Simulation summary

[ωB97X-D3(BJ)] gaseous COBr, name: bromooxocarbon: zero-point energy = 0.163 eV
[ωB97X-D3(BJ)] gaseous Ru(cod)(CO)3⁻, doublet, rearranged, anion of: tricarbonyl(1,5-cyclooctadiene)ruthenium: zero-point energy = 5.616 eV